Simulation summary

At the LAK on r²SCAN geometries level, an O atom (bonded to 3 Ga; 3.92 Å from the defect) at interstitial H (charge -1; as a hydroxyl; nearest metals Ga at 2.4 Å, Ga at 2.6 Å, Zn at 2.6 Å, Ga at 2.7 Å and Zn at 2.9 Å) in amorphous Ga-Zn oxide (Ga:Zn = 5:1) (remark: such values missed their lab check; a learned potential made the glass; metals trap two of the electrons; includes a lasting rearrangement of the glass; the sign means little, as η is near 1) shows a ¹⁷O quadrupole coupling constant (C_Q) of -4.86 MHz.

At the rev-vdW-DF2 level, an ordered monolayer of C6H6O (R-OH → RO* + ½ H2, R = phenyl) on W(110) (clean surface) (4.04 molecules per nm², 2 per cell) (remark: a ring has leant over, and binds through its carbons) shows a mean number of adsorbate–substrate bonds of 6 per molecule, an avg. bond length, adsorbate O to substrate W of 2.00 angstrom and an avg. bond length, adsorbate C to substrate W of 2.47 angstrom.

According to PBEsol ΔSCF on r²SCAN+rVV10 geometries, a C atom (in C2H6Ga; bonded to 3 H and Ga; one of 2 alike) of the adsorbed product of the step O-H* + GaMe3 → O-GaMe2* + CH4 on Si(100)-(2×1) with one OH and one H coadsorbed on each dimer in a non-alternating arrangement along the row (coverage 0.85 per nm²) (remark: not checked against measurements; the surface is metastable, as it has a lower form; the product may have lower forms) has a C 1s core-level shift (CLS) referenced to C with 3 H and one Ga as bonded neighbors in the free TMGa molecule of -1.27 eV.

At the r²SCAN level, vacancy-mediated lanthanum diffusion in TiC (titanium carbide) in Fm-3m, cubic (on Ti's site, paired with a vacancy of Ti) (remark: this method missed its lab check; a lower path may be missing) shows an activation energy of diffusion at a fixed vacancy concentration of 1.59 eV.

At the HSE06 on r²SCAN geometries level, an O atom (neighbours In at 2.17 Å (which has 5 O), In at 2.19 Å (5 O), In at 2.26 Å (4 O), In at 2.32 Å (5 O); 2.41 Å from the defect) at an O vacancy (charge 0; the missing O was bonded to 3 In; nearest metals In at 1.6 Å, In at 1.8 Å, In at 2.3 Å, Ga at 3.6 Å and In at 3.8 Å) in a-InGaO (In:Ga = 3:1) (remark: such values missed their lab check; a learned potential made the glass) shows a ¹⁷O quadrupole coupling constant (C_Q) of -3.78 MHz and an electric field gradient asymmetry parameter of 0.33.

At the G₀W₀@r²SCAN + r²SCAN relaxation energies level, F on P's site in InAlP2 in P-4m2 (remark: a charge may not be stable; not converged with the cell's size; not checked against measurements) shows a transition level ε(-/2-) measured from the VBM of 2.32 eV.

According to RPBE on r²SCAN+rVV10 geometries, the W(110)/wz-AlN(0001)/W(110) heterostructure under short-circuit conditions (8 cation planes thick, bcc W strained to fit the film, abrupt single-domain model, polarized from bottom to top, with one N vacancy in the layer of cation plane 5 from the bottom, one per 42 Å², neutral cell) (remark: not checked against measurements) has a formation energy of a vacancy with respect to N2 at 0 K, without correction of 4.80 eV.

At the PBEsol on HSE06 geometries level, Cu on Ga's site with added H (charge 0; spin moment 1 μB; 1.5 Å into the amorphous InGaZnO4 from the interface; nearest its centre are Zn at 1.4 Å, O at 1.5 Å and O at 2.0 Å) in a stack of amorphous Al2O3 film on amorphous InGaZnO4 (remark: atoms' shifts narrowly missed their lab check; one small model of the interface; includes a wider rearrangement of the stack) shows a defect-induced initial-state Ga 2p core-level shift for one atom 2.7 Å from the defect center of 0.06 eV, a defect-induced initial-state Ga 2p core-level shift for one atom 3.2 Å from the defect center of 0.27 eV, a defect-induced initial-state O 1s core-level shift for one atom 3.7 Å from the defect center of 0.27 eV, a defect-induced initial-state Al 2p core-level shift for one atom 3.8 Å from the defect center of 0.46 eV, a defect-induced initial-state O 1s core-level shift for one atom 3.8 Å from the defect center of 0.70 eV and a defect-induced initial-state O 1s core-level shift for one atom 3.9 Å from the defect center of 0.31 eV.